First-principles data

| crystal | space group | case | method | remark | result |
|---|---|---|---|---|---|
| ZrSnPtS₆ | Cm | 2D sheet, 1 layer | optB88-vdW | - | orientationally averaged effective hole mass (harmonic average) 0.377 mₑ |
| Cd₃Zn₃S₂TeSe₃ | Pm | - | r²SCAN | - | orientationally averaged effective hole mass (harmonic average) 0.283 mₑ; enthalpy of mixing ΔH_mix from the Pm end members Cd₃Zn₃S₂Se₄ and Cd₃Zn₃S₂Te₄ -10.18 meV atom⁻¹ |
| Na₂HOBr | P2₁/m | - | r2SCAN+D4 | - | orientationally averaged effective hole mass (harmonic average) 0.983 mₑ |
| Fr₆H₂BrF₃ | Cm | - | HSE06 | doubtful | orientationally averaged effective hole mass (harmonic average) 8.117 mₑ |
| K₄InCl₅ | I4/m | - | r2SCAN+D3(BJ) | doubtful | orientationally averaged effective hole mass (harmonic average) 0.915 mₑ |
| BaSr₂O₃ | Immm | - | HSE06 | doubtful | orientationally averaged effective hole mass (harmonic average) 0.899 mₑ |
| MgHfTiO₅ | Cmc2₁ | - | r²SCAN | - | orientationally averaged effective hole mass (harmonic average) 1.091 mₑ; enthalpy of mixing ΔH_mix from the Cmcm end members MgTi₂O₅ and MgHf₂O₅ 10.95 meV atom⁻¹ |
| SnSSe | C2/m | - | rVV10 | doubtful | orientationally averaged effective hole mass (harmonic average) 0.712 mₑ |
| HfPt₂S₃Se₃ | Cm | - | vdW-DF-C09 | - | orientationally averaged effective hole mass (harmonic average) 0.319 mₑ |
| Na₅AgAs₂S₈ | Pm | - | PBEsol | - | orientationally averaged effective hole mass (harmonic average) 1.306 mₑ; median optical excitation energy 5.681 eV; enthalpy of mixing ΔH_mix from the Pmn21 end members Ag₃AsS₄ and Na₃AsS₄ 7.138 meV atom⁻¹ |
| BeCu2I4 | I-42m | - | r²SCAN | - | orientationally averaged effective hole mass (harmonic average) 0.738 mₑ |
| Be₃HgZn₂Te₆ | Cm | - | HSE06 | - | orientationally averaged effective hole mass (harmonic average) 0.439 mₑ |